Relaxed structures from a DFT study of Zn2SnO4 (P4122) with Sb on 6.25% of the Zn sites (1.5×10²¹ cm⁻³); periodic array of neutral dopants, site beside 4 O, at the undoped r2SCAN lattice

They can include metastable forms, forms that only their symmetry keeps from distorting, and reference structures, such as a clean host or a free molecule. Many lattices were held, and may come from another functional.

A doped cell (Sn8Zn15SbO32), relaxed in r2SCAN on the undoped crystal's lattice:
{"group": "C2", "cell": {"a": 12.266, "b": 12.266, "c": 10.575, "beta": 125.45}, "sites": [["O", "4c", 0.1083, 0.8711, 0.7403], ["O", "4c", 0.1092, 0.3737, 0.7387], ["O", "4c", 0.1171, 0.7605, 0.4897], ["O", "4c", 0.1174, 0.2631, 0.4938], ["O", "4c", 0.1179, 0.6274, 0.2437], ["O", "4c", 0.1181, 0.1265, 0.7571], ["O", "4c", 0.119, 0.4965, 0.491], ["O", "4c", 0.1194, 0.7383, 0.992], ["O", "4c", 0.1199, 0.629, 0.7624], ["O", "4c", 0.1212, 0.9928, 0.4994], ["O", "4c", 0.1212, 0.1253, 0.2611], ["O", "4c", 0.1218, 0.5032, 0.9935], ["O", "4c", 0.1219, 0.8757, 0.2562], ["O", "4c", 0.1225, 0.37, 0.2554], ["O", "4c", 0.1307, 0.999, 0.9934], ["O", "4c", 0.1353, 0.2452, 0.9852], ["Sb", "2a", 0, 0.1072, 0], ["Sn", "2b", 0, 0.387, 0.5], ["Sn", "2b", 0, 0.8796, 0.5], ["Sn", "4c", 0.0067, 0.2516, 0.2553], ["Sn", "4c", 0.0096, 0.7502, 0.2493], ["Sn", "4c", 0.2443, 0.6173, 0.0033], ["Zn", "2a", 0, 0.6122, 0], ["Zn", "4c", 0.0107, 0.9991, 0.2631], ["Zn", "4c", 0.0142, 0.5, 0.2495], ["Zn", "4c", 0.1802, 0.6271, 0.6211], ["Zn", "4c", 0.186, 0.1269, 0.6226], ["Zn", "4c", 0.1914, 0.374, 0.1276], ["Zn", "4c", 0.193, 0.8672, 0.1313], ["Zn", "4c", 0.2495, 0.3872, 0.4994]]}

A doped cell (32 O, 1 Sb, 8 Sn and 15 Zn atoms), relaxed in r2SCAN on the undoped crystal's lattice:
56
Lattice="6.133 6.133 0 -6.133 6.133 0 0 6.133 8.6148" pbc="T T T"
O -1.512 6.164 0.014
Zn 0.018 7.504 0.005
O -1.562 2.91 0.074
O 4.56 6.187 0.068
O -1.548 9.061 0.056
Zn 1.562 4.565 1.057
Zn 1.555 10.73 1.087
O -2.772 7.611 1.96
Sn -1.479 3.086 2.133
Zn -1.305 6.106 2.12
O 6.009 7.646 2.08
O -0.023 7.697 2.095
O 3.207 7.701 2.069
Sn -1.387 9.203 2.127
Zn -1.471 12.222 2.136
O -0.043 4.528 2.215
O -2.941 4.577 2.25
O -0.058 10.727 2.223
O -2.953 10.637 2.255
Sb -4.541 7.732 3.238
Zn 1.571 7.711 3.229
O -1.605 6.091 4.248
O -1.633 9.316 4.211
O 4.577 9.322 4.213
O -1.533 12.213 4.241
Zn -0.021 4.84 4.339
Zn -0.043 10.792 4.327
Sn 3.09 10.783 4.331
Sn -3.061 10.89 4.341
O 1.567 6.124 4.371
O 1.565 9.342 4.395
O 1.517 12.136 4.375
O -4.655 9.524 4.512
Zn -1.573 7.696 5.406
Zn -1.539 13.823 5.38
O -3.202 10.727 6.413
O 0.053 10.701 6.397
O 2.91 10.706 6.389
O 0.027 4.629 6.454
Zn 1.369 6.157 6.458
O 0.044 7.708 6.514
O 2.93 7.715 6.491
Sn 1.424 9.203 6.476
Zn 1.359 12.265 6.504
O 0.075 13.852 6.507
O 2.889 13.871 6.532
Sn 1.402 15.405 6.556
Zn -1.548 10.684 7.53
Zn 4.548 10.717 7.551
O 1.6 9.027 8.546
Sn -3.005 13.67 8.524
Zn -0.009 7.49 8.568
O -4.554 12.341 8.571
O 1.568 12.314 8.563
Sn 3.065 13.693 8.603
O 1.578 15.199 8.59
